DFT results

ordered AgTe$_{0.5}$S$_{0.5}$ [Cmc2$_{1}$], (100) surface plane, 4.4 Å thick
functional: SG4
conduction band minimum below the vacuum level: 3.6 eV